First-principles data

| Formula | Symmetry | System | Theory | Remark | Result |
|---|---|---|---|---|---|
| CuAu-I ordered InGaAs2 | P-4m2 | vacancy of As next to interstitial H, In and Ga in alternate (001) planes (the real alloy is mostly random), charge +2, atom: As with 2 Ga at 2.49 Å and 2 In at 2.66 to 2.68 Å, 4.0 Å from the defect | r²SCAN | - | Bader charge of As (ground state) -0.67 e; change in the Bader charge of As (from the perfect crystal) 0.02 e |
| zincblende GaAs | - | As vacancy defect (Vac$_{As}$), charge -1, atom: As with 4 Ga at 2.44 to 2.49 Å, 4.0 Å from the defect | r²SCAN | the vacancy's electrons may be shared out unevenly | Bader charge of As (ground state) -0.67 e; change in the Bader charge of As (from the perfect crystal) 0.00 e |
| cubic boron monoarsenide | F-43m, No. 216 | zinc atom occupying a boron lattice site, charge -1, atom: As with 3 B at 2.05 Å and 1 Zn at 2.27 Å, 2.3 Å from the defect | r²SCAN | - | Bader charge of As (ground state) -0.28 e; change in the Bader charge of As (from the perfect crystal) -0.11 e |
| cubic ZnSe | F$\bar{4}$3m, #216 | As on Se's site at the coherent twin boundary on (111), rotation-type twin, total supercell charge -1 | r²SCAN | - | Bader charge of As (on the site nearest the fault plane) -0.81 e; distance from As to its nearest atom (on the site nearest the fault plane) 2.357 Å; Bader charge of As (far from the fault) -0.81 e; distance from As to its nearest atom (far from the fault) 2.356 Å |
| diamond-cubic Ge | Fd-3m | As on Ge's site next to Ga on Ge's site, at the measured lattice, charge 0, atom: As with 3 Ge at 2.48 Å and 1 Ga at 2.50 Å, part of the defect | r²SCAN | - | Bader charge of As (ground state) -0.48 e |
| 4H-SiC | P63mc | As on Si's site next to interstitial N, 4H polytype, charge 0, on the Si site with 4 C at 1.89 to 1.90 Å, atom: As with 4 C at 1.88 to 1.93 Å, part of the defect | r²SCAN | - | Bader charge of As (ground state) 1.33 e |